1. freestanding (011)-oriented ZrO2 thin film 8 cation layers thick, cut from the ferroelectric orthorhombic Pca2_1 phase, polar axis c, 1×2 cell, with 1 × (OH⁻ added on the positive face and H⁺ added on the negative face) per 76 Å² cell: r2SCAN+rVV10 (remark: not checked against measurements) interlayer separation Δz between cation planes 7 and 8 (plane 1 at the positive polar surface) 1.548 angstrom
2. freestanding (101)-oriented Hf0.5Zr0.5O2 thin film 8 cation layers thick, cut from the ferroelectric orthorhombic Pca2_1 phase, polar axis c, Hf and Zr in alternate planes, at -3% biaxial strain, with 1 × (OH⁻ added on the positive face and H⁺ added on the negative face) per 35 Å² cell: r2SCAN+rVV10 (remark: not checked against measurements) interlayer separation Δz between cation planes 7 and 8 (plane 1 at the positive polar surface) 1.712 angstrom